Simulation summary

According to HSE12, CoPt2Ni (P2/m) (-1.2% biaxial strain in the (001) plane) has a theoretical band gap Eg of 0.00 eV.